First-principles data

MFM capacitor at 0 V (ferroelectric: Pca21 Hf0.5Zr0.5O2 (111), both electrodes: Pt (111)), 6 cation planes thick, ordered alloy, fcc Pt strained to fit the film, abrupt single-domain model, polarization counted from cubic fluorite, polarized from bottom to top, with one O vacancy just under cation plane 6 from the bottom (by its place in the cubic fluorite), on a site that is fourfold in the bulk, one per 45 Å², neutral cell; RPBE on r²SCAN+rVV10 geometries (remark: not checked against measurements; an electrode reconstructed; includes a slide or shear of the stack; includes the electrode's rearranging); vacancy formation energy E_f (O2 reference at 0 K, no correction): 4.24 eV